Computed values

Q: What does DFT-LDA give for PtSi2 in Fm-3m (remark: without LO-TO splitting)?
A: The maximum zone-center phonon frequency (no LO-TO splitting) is 305 cm⁻¹.

Task: estimate the r2SCAN meta-GGA result for Au8OF6 in R-3 (remark: without LO-TO splitting).
Answer: maximum zone-center phonon frequency (no LO-TO splitting) 387 cm⁻¹

Task: estimate the r2SCAN meta-GGA result for Na2CdCl2Br2 in I4/mmm.
Answer: CBM effective mass 0.45 m₀

Q: What does r2SCAN meta-GGA give for WMoRuPt in Pmmm?
A: The mass density is 16.08 g/cm^3, the average distance from each atom to its closest neighbor is 2.754 Å, the cell parameter a is 3.891 Å, the cell length b is 3.898 Å, the c-axis length is 3.922 Å and the mean distance between the tungsten site and the 12 closest atoms is 2.760 Å.

Task: estimate the TM result for Rh in P6_3/mmc.
Answer: Fermi velocity averaged over the Fermi surface 4.109 10⁵ m/s

Task: estimate the RS-DDH result for In2TeS4 in C2/m.
Answer: calculated band-gap energy 1.83 eV

Task: estimate the r2SCAN meta-GGA result for Ba4PBiO in I4mm.
Answer: CBM effective mass 0.26 m₀

Q: What does HSE06 hybrid DFT give for B19 TiPt in Pmma ((001) in-plane biaxial strain of -1%)?
A: The electronic density of states near the Fermi level (within about 0.2 eV) is 0.660 states/eV per atom, the Fermi velocity averaged over the Fermi surface is 4.527 10⁵ m/s, the E_strain is 4.388 meV atom⁻¹ and the mean in-plane normal stress in the tension-positive convention is -4.693 GPa.

Q: What does DFT (PBEsol) give for YCuSnS3 in Ama2?
A: The hole effective mass (harmonic mean over directions) is 0.668 m₀.

Q: What does r2SCAN+rVV10 give for Sc2C in R-3m?
A: The electronic density of states near the Fermi level (within about 0.4 eV) is 0.614 states/eV per atom.

Task: estimate the TPSSh result for hexagonal H4NF (pressure: 12 GPa).
Answer: calculated direct gap Eg,dir 7.888 eV

Q: What does SevenNet-l3i5 (machine-learned potential) give for LiLaCoAl2 in P4/mmm?
A: The shear modulus (VRH average) is 23.80 GPa, the Hill Young's modulus EH is 63.73 GPa, the stiffness matrix element C11 is 172.4 GPa, the stiffness matrix element C12 is 2.84 GPa, the stiffness matrix element C13 is 30.56 GPa and the stiffness matrix element C33 is 122.1 GPa.